HSE06 hybrid DFT gives ScIr₂Pb (Fm3̄m) (remark: without LO-TO splitting) a highest-frequency Γ mode without LO–TO splitting of 234 cm^-1.
r2SCAN meta-GGA gives AgCu₃Al₄ (Cmmm) a V/N of 13.9 Å³ per atom.
r2SCAN+D3(BJ)-ATM gives YAsV₂O₈ (I4̄m2) an E_f of -2.50 eV per atom.
HSE06 hybrid DFT predicts that HfNb₂TaC₄ (Pmmm) has a density of states within about 0.2 eV of the Fermi energy of 0.284 states/eV per atom.
HSE12 predicts that CoAl₂ (P4/mmm) has a V/N of 14.3 Å³ per atom.
N12 gives Cu2CdSnSeTe3 (Cm) (+3% uniaxial strain along [010]) a strain energy E_s of 4.146 meV atom⁻¹ and a uniaxial stress (tension positive) of 1.619 GPa.
DD-r2SCANH predicts that FrKI2 (R-3m) has a theoretical lowest direct bandgap of 6.146 eV.
r2SCAN meta-GGA predicts that NaLaRuH₆ (F4̄3m) (shear strain of +2.25% between the [001] and [110] directions) has an ε_s of 11.9.